Calculated properties

[HSE06] Ba₂GaZrTe₅ [Cmc2₁]: calculated band gap = 0.0 eV
[r²SCAN] Hf₆AuAs₂ [P6̄2m]: mean interband ε2 from 800 to 2500 nm = 29
[r²SCAN] CaLaNi₄Si₂ [P6̄m2]: quadrupole coupling size (La) = 98.4 MHz, highest NQR line (La) = 21.1 MHz, field gradient Vzz (Si) = 4.69 ×10²¹ V/m², field gradient's asymmetry (Si) = 0.00
[r²SCAN] Ti₂PdC [P6₃/mmc]: interband ε2 (0.5 eV) = 70, interband ε2 (0.75 eV) = 48, interband ε2 (1 eV) = 31, interband ε2 (1.25 eV) = 19, interband ε2 (1.5 eV) = 21, interband ε2 (2 eV) = 14
[r²SCAN+U] Ni₃V(PO₄)₄ [Pm]: states at the Fermi level = 0.068 per eV per atom
[r²SCAN+rVV10] C₁₂H₁₆Cl₂CuN₄O₄ [P2₁/c]: site moments (Cu) = 0.69 μB
[r²SCAN] EuNi12B6 [R-3m]: resistivity times mean free path along worst axis = 18.8 ×10⁻¹⁶ Ω m²
[r²SCAN] BaAgSi₂ [Cmcm]: permittivity at 633 nm (ε1) = 2.1, permittivity at 633 nm (ε2) = 13
[r²SCAN] Zr3NiAl2C [Fd-3m]: interband ε2 (0.5 eV) = 42, interband ε2 (0.75 eV) = 48, interband ε2 (1 eV) = 37, interband ε2 (1.25 eV) = 33, interband ε2 (1.5 eV) = 33, interband ε2 (2 eV) = 19
[r²SCAN] Ni₅SnAs₂ [Immm] (remark: metallic, and in good metals electrons carry most of the heat): bulk over shear modulus = 2.87, longitudinal sound speed = 5.22 km/s, transverse sound speed = 2.54 km/s, mean sound speed = 2.86 km/s, Debye temperature = 358 K, minimum lattice thermal conductivity = 1.0 W/(m K)
[r²SCAN] In₅Se [C2/m]: resistivity times mean free path along worst axis = 23.0 ×10⁻¹⁶ Ω m²
[r²SCAN] Sc₂Mg₂Cu₂AgZn [P4̄m2]: nearest neighbours (Sc–Cu) = 2.79 Å, nearest neighbours (Sc–Zn) = 2.79 Å, nearest neighbours (Mg–Cu) = 2.80 Å, nearest neighbours (Mg–Ag) = 2.82 Å
[r²SCAN] Ti₄Ta₂Nb [P1̄]: sizes of spin moments (with spin-orbit coupling, Ti) = 0.46 μB
[r²SCAN] K₂Ga₂As₂O [C2/m]: mean electron mass = 0.29 electron masses
[r²SCAN+rVV10] LiAgPbBr₄ [Imma]: distance to the next valence band = 0.09 eV
[r²SCAN+rVV10] Na3La2NpTe6 [C2/m]: sizes of spin moments (with spin-orbit coupling, Np) = 3.70 μB
[r²SCAN] La₂Ga₃Ge₄ [Cmce]: electrons per atom (filled shells, La 5d) = 2.1, band centre from the Fermi level (filled shells, La 5d) = -3.14 eV, electrons per atom (filled shells, La 4f) = 0.2, band centre from the Fermi level (filled shells, La 4f) = -1.63 eV, electrons per atom (filled shells, Ga 4s) = 1.1, band centre from the Fermi level (filled shells, Ga 4s) = -6.65 eV
[r²SCAN] Ba2PdIn7 [P-4m2]: states at the Fermi level per eV per atom of its element (Ba 5d) = 0.50, states at the Fermi level per eV per atom of its element (Pd 4d) = 0.27, states at the Fermi level per eV per atom of its element (In 5s) = 0.062, states at the Fermi level per eV per atom of its element (In 5p) = 0.36
[r²SCAN] CuTiVS₄ [Pmma]: net moment = 0.3 μB per atom
[r²SCAN] CuV₂S₄ [Fd3̄m]: magnetisation = 0.29 T, spin polarisation at Fermi level = 99 %
[r²SCAN] BaAg₄In₄ [P4₂/nmc]: interband ε2 (0.5 eV) = 118, interband ε2 (0.75 eV) = 45, interband ε2 (1 eV) = 34, interband ε2 (1.25 eV) = 31, interband ε2 (1.5 eV) = 25, interband ε2 (2 eV) = 19
[r²SCAN] Pd₂Ag₃Au [P3̄m1]: electrons per atom (filled shells, Pd 4d) = 9.4, band centre from the Fermi level (filled shells, Pd 4d) = -2.11 eV, electrons per atom (filled shells, Ag 4d) = 9.9, band centre from the Fermi level (filled shells, Ag 4d) = -4.57 eV, electrons per atom (filled shells, Au 5d) = 9.8, band centre from the Fermi level (filled shells, Au 5d) = -4.27 eV
[r²SCAN] Sc₅BeAl₄ [P4/mmm]: states at the Fermi level = 0.37 per eV per atom
[HSE06] BaLa₂Se₄ [Pnma]: calculated least direct gap = 2.21 eV, calculated band gap with spin-orbit coupling = 2.13 eV
[r²SCAN+U] K₂UBrCl₆ [P1]: energy above hull = 55 meV/atom, density = 2.79 g/cm³
[HSE06] Rb3Ce2InSe6 [C2/m]: calculated least direct gap = 2.34 eV
[r²SCAN+SOC] PbO [Aem2]: valence spin splitting = 0.00 meV, conduction spin splitting = 170 meV
[r²SCAN] SrCu₆Sn₆ [Immm]: states at the Fermi level = 0.31 per eV per atom
[r²SCAN] Ba₆Pt₂AgAu [R3]: mean Bader basin volume (Ba) = 37.6 Å³, mean Bader basin volume (Pt) = 45.9 Å³, mean Bader basin volume (Ag) = 52.7 Å³, mean Bader basin volume (Au) = 50.8 Å³
[r²SCAN] La₂NiCu₅ [Cmcm]: plasma frequency = 3.36 eV, rms Fermi velocity = 3.90 ×10⁵ m/s, resistivity times mean free path = 17.9 ×10⁻¹⁶ Ω m², lowest plasma frequency = 2.18 eV, highest plasma frequency = 3.83 eV, resistivity times mean free path along best axis = 13.7 ×10⁻¹⁶ Ω m²
[r²SCAN] TbAgSe2 [I41md]: nearest neighbours (Ag–Se) = 2.83 Å, nearest neighbours (Tb–Se) = 2.84 Å
[r²SCAN shifted to the HSE06 gap] SrY₂IrO₆ [P2₁/c]: calculated onset above band gap = 0.01 eV, onset of direct absorption at 10 per μm = 2.67 eV, direct absorption at 589 nm = 5.7 per μm, efficiency of an ideal solar cell 0.5 μm thick by direct absorption = 20.1 %